Calculated properties

At the transition-state theory on r²SCAN+rVV10 level, trihydrido(trimethylamine)aluminium adsorbed on a full inhibitor layer of (dimethylamino)trimethylsilane (bound by SiMe3(NMe2) → SiC5H14N* + ½ H2; 1.9 per nm²), less one molecule per cell, on bare Ru(0001) (1.57 nm² cell, gas at 10 Pa) (remark: not checked against measurements; with estimated vibrations) shows a log10 of the equilibrium fractional coverage by the intact molecule, ignoring reactions (250 °C) of 0.0.
At the transition-state theory on optB88-vdW//r²SCAN+rVV10 level, tricarbonyl(trimethylenemethane)ruthenium adsorbed on W(110) with a (2×1) overlayer of 0.5 ML O in threefold hollow sites (cell footprint 1.13 nm², gas pressure set to 10 Pa) (remark: not checked against measurements; a bond of the adsorbed molecule is much longer than in the gas; a lower, reacted state exists) shows a log10 of the equilibrium fractional coverage by the intact molecule, ignoring reactions (250 °C) of -8.5.
At the transition-state theory on rev-vdW-DF2//r²SCAN+rVV10 level, dimethylbis(methylcyclopentadienyl)hafnium adsorbed on a full inhibitor layer of acetylacetone (enol) (bound by Hacac + OH* → C5H7O2* + H2O; 3.3 per nm²) on amorphous HfO2 with 6.7 OH per nm² (1.19 nm² cell, gas at 10 Pa) (remark: not checked against measurements; one patch of a glass that a learned potential made; with estimated vibrations) shows a log10 of the equilibrium fractional coverage by the intact molecule, ignoring reactions (250 °C) of -9.2.
According to transition-state theory on optB88-vdW//r²SCAN+rVV10, bis(N,N'-diisopropylacetamidinato)cobalt adsorbed on clean (100)-oriented TiN surface (cell footprint 1.78 nm², gas pressure set to 10 Pa) (remark: not checked against measurements; the adsorbed molecule has a nearly broken bond) has a log10 of the equilibrium fractional coverage by the intact molecule, ignoring reactions (250 °C) of 0.0.
According to transition-state theory on r²SCAN+rVV10, dicarbonyl(cyclopentadienyl)(ethyl)ruthenium adsorbed on a full inhibitor layer of aniline (bound by aniline → C6H6N* + ½ H2; 5.4 per nm²) on clean (111) facet of Cu (cell footprint 1.48 nm², gas pressure set to 10 Pa) (remark: not checked against measurements; with estimated vibrations) has a log10 of the equilibrium fractional coverage by the intact molecule, ignoring reactions (250 °C) of -10.2.
At the transition-state theory on ωB97M-V//r²SCAN+rVV10 level, methoxo(methyl)bis(methylcyclopentadienyl)hafnium adsorbed on dehydrated a-SiO2 (1.4 free OH nm⁻², strained and exposed Si) (cell footprint 1.45 nm², gas pressure set to 10 Pa) (remark: not checked against measurements; one patch of a glass that a learned potential made; the slab has a lower form) shows a log10 of the equilibrium fractional coverage by the intact molecule, ignoring reactions (250 °C) of 0.0.